Simulation summary

Within an independent-particle absorption spectrum (r2SCAN+rVV10, shifted to HSE06's gap), As4Se5I2 (R-3m) is found to have a photovoltaic efficiency limit for an absorber thickness of 100 nm of 18.7 %, a Δn(589 nm) of 1.295, a real part of the complex refractive index at 589 nm of 5.63 and a theoretical blueshift of the optical absorption onset from the electronic band gap of 0.44 eV.

Ge2TeSe (Cm, #8) was studied in r2SCAN with independent particles and HSE06's gap, where its photovoltaic efficiency limit for an absorber thickness of 100 nm equals 24.0 %.

AsTeI (C2/m, #12) was studied in an independent-particle absorption spectrum (r2SCAN+rVV10, shifted to HSE06's gap), where its photovoltaic efficiency limit for an absorber thickness of 100 nm equals 13.4 %, its Δn(589 nm) equals 2.434, its real part of the complex refractive index at 589 nm equals 4.86 and its theoretical blueshift of the optical absorption onset from the electronic band gap equals 0.65 eV.

Within r2SCAN with independent particles and HSE06's gap, the sodium barium arsenide NaBaAs (P-62m, #189) is found to have a photovoltaic efficiency limit for an absorber thickness of 100 nm of 18.3 %.